- HfIBr2 [Pm]: HSEsol magnetization M 0.00 μB/atom
- Hg3SO4 [C2/m]: r2SCAN+D4 magnetization M 0.00 μB/atom
- Cs2AgMoCl6 [Fm-3m]: DFT (r2SCAN) magnetization M 0.00 μB/atom
- stishovite (SiO2) [P42/mnm]: HSEsol magnetization M 0.00 μB/atom